First-principles data

## monoclinic Mn-Fe-Pt-Ni compound MnFePt2Ni8 (C2/m)
PBEsol results
average DOS within approximately ±0.4 eV of the Fermi level: 1.128 states/eV per atom
DOS spin polarization near EF: -38.03 %
isotropic shear modulus μ (Hill approximation): 106.2 GPa
Hill-averaged Young's modulus: 275.5 GPa
maximum zone-centre phonon frequency ω_max of the modelled cell: 285.4 cm-1
maximum spin magnetic moment on a single atom: 3.247 μB